Calculated properties

1. relaxed Si0.25Ge0.75(001) capped with SiO2, Ge atom (bonded to 2 Si at 2.45 to 2.46 Å and 1 Ge at 2.54 Å; 0.0 Å from the defect's centre; 0.7 Å into the Si0.25Ge0.75 from the interface) at a Ge dangling bond (backed by two Si and one Ge) (charge -1; 0.7 Å into the Si0.25Ge0.75 from the interface) in a stack: PBEsol ΔSCF on HSE06 geometries (remark: atoms' shifts narrowly missed their lab check; one small model of the interface; the alloy is an ordered stand-in) core-level Ge 2p binding-energy shift (relative to the mean line inside the Si0.25Ge0.75 without the defect) -1.01 eV, initial-state part of the Ge 2p shift (relative to the mean line inside the Si0.25Ge0.75 without the defect) -1.18 eV, final-state (screening) part of the Ge 2p shift (relative to the mean line inside the Si0.25Ge0.75 without the defect) 0.17 eV
2. 4H-carborundum, Ge_Si-F_C, 4H polytype, charge +1, on the C site with 4 Si at 1.89 Å and the Si site with 4 C at 1.89 to 1.90 Å, atom: Ge with 3 C at 1.95 to 2.05 Å, part of the defect: HSE06 ΔSCF on r2SCAN geometries (remark: such values missed their lab check) core-level Ge 2p binding-energy shift (relative to Ge on Si's site at charge 0) -0.12 eV